First-principles data

According to DD-PBE0 on HSE06 geometries, a Mg substitutional on Hf complexed with a Nb substitutional on Hf (Mg_Hf–Nb_Hf) in monoclinic HfO2 in P21/c, #14 (charge 0, spin 1/2, about C1 symmetry, nucleus: Hf with 7 O at 2.03 to 2.23 Å, 2.17 Å from the atom with the most spin) (remark: this charge is never the stable one) has an atomic spin population (Voronoi partitioning) of -0.011 electrons.
At the PBEsol on HSE06 geometries level, a Cl substitutional on C complexed with a vanadium substitutional on Si in 4H-SiC (4H polytype, charge -1, spin 3/2, on the hexagonal site of C and the hexagonal site of Si, about Cs symmetry, nucleus: Cl with 2 Si at 2.19 to 2.20 Å and 1 V at 2.34 Å, part of the defect, 2.34 Å from the atom with the most spin) shows an atomic spin population (Voronoi partitioning) of 0.124 electrons.
According to DD-PBE0 on HSE06 geometries, a Sc substitutional on Hf complexed with H at an interstitial site (Sc_Hf–H_i) in hafnium zirconium oxide (HfZrO4) in Pc, #7 (polar orthorhombic phase, Hf and Zr in alternate (001) planes, charge -1, spin 1/2, about C1 symmetry, nucleus: Zr with 7 O at 2.04 to 2.29 Å, 3.55 Å from the atom with the most spin) (remark: this charge is never the stable one) has an atomic spin population (Voronoi partitioning) of 0.008 electrons.
According to HSE, a substitutional Ag dopant (Ag_Si) in diamond cubic Si in Fd-3m, #227 (charge +1, spin 1, about Cs symmetry, nucleus: Si with 4 Si at 2.35 to 2.36 Å, 5.84 Å from the atom with the most spin, mean of 4 alike) (remark: the ground state is unsure) has an atomic spin population (Voronoi partitioning) of 0.015 electrons, a PAW-sphere s spin population of the atom of 0.001 electrons, a l = 1 component of the spin population in the atom's PAW sphere of 0.006 electrons and an integrated d spin density inside the atomic PAW sphere of 0.001 electrons.
According to HSE, a Si substitutional on As complexed with an As vacancy (Si_As–V_As) in zinc-blende GaAs (charge -1, spin 1/2, about C1 symmetry, nucleus: Ga with 4 As at 2.44 to 2.46 Å, 4.12 Å from the atom with the most spin) (remark: this charge is never the stable one) has an atomic spin population (Voronoi partitioning) of 0.027 electrons, a PAW-sphere s spin population of the atom of 0.009 electrons, a l = 1 component of the spin population in the atom's PAW sphere of 0.012 electrons and an integrated d spin density inside the atomic PAW sphere of 0.003 electrons.
According to DD-PBE0 on HSE06 geometries, a Sr substitutional on Zr complexed with a Ta substitutional on Zr (Sr_Zr–Ta_Zr) in monoclinic ZrO2 in P21/c, #14 (charge -2, spin 1/2, about C1 symmetry, nucleus: Zr with 7 O at 1.99 to 2.32 Å, 3.92 Å from the atom with the most spin) has an atomic spin population (Voronoi partitioning) of 0.035 electrons.